Computed values

We ran PBEsol on a neutral missing Al atom (v_Al) (site 1 of 3) in Ca2YAl9 (space group R-3m) (48-site supercell, all Δμ = 0 relative to the elemental phases) and found that its defect formation enthalpy ΔHf is 1.4 eV.